orthorhombic GaF3 (Cmcm), neutral V_{F} (site 4 of 4), 24 atoms/cell
functional: r2SCAN+D4
cell spin magnetic moment: 1 Bohr magnetons
highest spin magnetic moment among all atomic sites: 0.155 Bohr magnetons

rhombohedral MnZrO3 (R3c), neutral V_{Mn}, 40 atoms/cell
functional: r2SCAN
cell spin magnetic moment: 3 Bohr magnetons
highest spin magnetic moment among all atomic sites: 4.473 Bohr magnetons

tetragonal Li2MgGeS4 (I-4), Al_{Ge}, 1 in every 5 substituted
functional: r2SCAN
cell spin magnetic moment: 1 Bohr magnetons
highest spin magnetic moment among all atomic sites: 0.103 Bohr magnetons

tetragonal HgSe (P42/mnm), Cu_{Hg}, 1 in every 16 substituted
functional: LDA
remark: doubtful
cell spin magnetic moment: 0.000 Bohr magnetons
highest spin magnetic moment among all atomic sites: 0.000 Bohr magnetons

rhombohedral CsTlBr2 (R-3m), Te_{Br}, 1 in every 14 substituted
functional: r2SCAN+rVV10
cell spin magnetic moment: 1 Bohr magnetons
highest spin magnetic moment among all atomic sites: 0.509 Bohr magnetons

monoclinic Cu2Ti3O8 (C2/m), Sb_{Ti} (site 1 of 2), 1 in every 6 substituted
functional: r2SCAN+D3(BJ)-ATM
remark: not the ground state
cell spin magnetic moment: 3 Bohr magnetons
highest spin magnetic moment among all atomic sites: 0.569 Bohr magnetons

rhombohedral KNa2LaCl6 (R3), neutral V_{Cl} (site 2 of 2), 30 atoms/cell
functional: SCAN
cell spin magnetic moment: 1 Bohr magnetons
highest spin magnetic moment among all atomic sites: 0.231 Bohr magnetons

RhPd3Te6 (R3), Fe substituting for Pd (site 2 of 3), 1 in 12
functional: M06-SX
cell spin magnetic moment: 3.773 Bohr magnetons
highest spin magnetic moment among all atomic sites: 3.236 Bohr magnetons